First-principles data

Hf2TiGeO8 (Cmmm, orthorhombic), germanium-site silicon (SiGe), 1 in 4 by HSE06 (remark: doubtful: it includes the strain energy of another functional's geometry) → substitution energy -2.53 eV
SrAgCrSe3 (strontium silver chromium selenide) (P21/m, monoclinic), neutral chromium vacancy (VCr), 24-atom cell by MVS (remark: doubtful: the moment doesn't fit the electron count, so bands are partly filled on this k-mesh) → net spin moment of the cell 6.854 μB, largest spin moment on one atom 3.266 μB
K3AlO3 (potassium aluminum oxide) (C2/m, monoclinic), neutral potassium vacancy (VK) (site 2 of 3), 28-atom cell by TASK → net spin moment of the cell 1 μB, largest spin moment on one atom 0.160 μB
La3GeSe2 (C2/m), Sb substituting for Ge, 1 in 5 by HSE06 → substitution energy -0.65 eV
Ag2NiAu (Cmmm) by PBEsol → elastic Debye temperature 246.1 K
Sn2ZrF8 (tin zirconium fluoride) (C2/m, monoclinic), tin-site bismuth (BiSn), 1 in 6 by HSE06 (remark: doubtful) → theoretical widest gap near the Fermi level 2.194 eV
P2Se (P21/m, monoclinic), selenium-site iodine (ISe), 1 in 8 by r2SCAN+D3(BJ) → substitution energy 0.70 eV
(010) In6AsSb5 surface (Amm2, orthorhombic), 8.9 Å film by r2SCAN → density of states within about 0.2 eV of the Fermi level 0.427 states/eV per atom
Sc3GaO (scandium gallium oxide), (110)-oriented film, about 13 Å thick (on the ordered crystal's own axes), with Bi for the outermost Sc by HSE06 → density of states within about 0.2 eV of the Fermi level 0.270 states/eV per atom
YRhAl4Ge2 (yttrium rhodium aluminum germanide) (R-3m, rhombohedral), (11-20) surface plane, 4.1 Å film by PBEsol → density of states within about 0.2 eV of the Fermi level 0.331 states/eV per atom
Zr2MnRh, (110) film, about 11 Å thick by HSE12 → theoretical band gap 0.00 eV
Pb2AlTaO6 (lead aluminum tantalum oxide) (R-3, rhombohedral), neutral tantalum on the lead site (TaPb), 40-atom cell, from the pure elements by BLYP (remark: doubtful: it includes the strain energy of another functional's geometry) → formation energy 2.51 eV
Y-Cu-Ga compound Y2CuGa (P4/mmm, tetragonal), (110) surface plane, 12.1 Å film by LDA → density of states within about 0.2 eV of the Fermi level 0.852 states/eV per atom
Ti2TaNbC3 (R3m), (11-20) surface, 6.2 Å film by BLYP → theoretical band gap 0.00 eV
Ti-Fe-Co compound TiFe2Co5 (I4/mmm, tetragonal), (100) surface plane, 7.7 Å film by r2SCAN (remark: doubtful) → surface energy 2.40 J/m2
Ca2RhPdN (calcium rhodium palladium nitride) (P4/mmm, tetragonal) by PBEsol → density of states within about 0.4 eV of the Fermi level 0.446 states/eV per atom
TiIrO4 (titanium iridium oxide) (I41md, tetragonal) by PBEsol → formation energy -1.93 eV/atom
Sc2Te (scandium telluride) (C2/m, monoclinic) by r2SCAN (remark: doubtful: it includes the strain energy of another functional's geometry) → formation energy -0.88 eV/atom
KN2O2SF5 (P21/m, monoclinic), nitrogen-site phosphorus (PN) (2-fold site), 1 in 8 by HSE06+D3 → lattice constant a 5.204 Å, lattice constant b 5.557 Å, lattice constant c 10.88 Å, mean distance from the doped site to its nearest neighbour 1.702 Å, change in volume per atom 5.032 %
Au3In4Sb2 (gold indium antimonide) (P3m1, trigonal), gold-site zinc (ZnAu) (next to 7 In and 1 Sb), 1 in 12 by r2SCAN → lattice constant a 4.663 Å, lattice constant c 11.78 Å, mean distance from the doped site to its 8 nearest neighbours 2.829 Å, change in volume per atom -0.201 %
BiInMn2O6 (bismuth indium manganese oxide) (R3, rhombohedral), bismuth-site antimony (SbBi), 1 in 4 by HSE06 → theoretical widest gap near the Fermi level 2.199 eV, theoretical gap between filled and empty levels 2.199 eV, net spin moment of the cell 34 μB, largest spin moment on one atom 4.342 μB
(11-20) CaMg2PBi surface (P3m1, trigonal), 6.7 Å film by HSE06 → ionization potential 4.68 eV
Pb2CdSnSe4 (lead cadmium tin selenide) (R3m, rhombohedral), (11-20) surface plane, 4.2 Å film by SG4 → electron affinity 3.30 eV
Mg2Y2Cu (Ibam), (100) surface, 9.5 Å film by HSE06 (remark: doubtful: it includes the strain energy of another functional's geometry) → surface energy 1.13 J/m2